DFT results

## FeAlW2O6F6 in R3, No. 146
r2SCAN+U+rVV10 results
cell volume per atom: 12.3 Å³ per atom